orthorhombic AsCl$_{3}$ [P2$_{1}$2$_{1}$2$_{1}$, No. 19] (uniaxially strained by -3% along [001], zero transverse strain) was studied in r2SCAN+D3(BJ), where its E$_{strained}$ − E$_{unstrained}$ equals 2.380 meV/atom and its uniaxial stress σ (positive in tension) equals -0.721 GPa.
Within GFN1-xTB (tight binding), 2H-WSe$_{2}$ ((0001) biaxial strain, ε = +1.2%) is found to have an E$_{strained}$ − E$_{unstrained}$ of 3.376 meV/atom and an average in-plane normal stress (+ tensile, − compressive) of 2.343 GPa.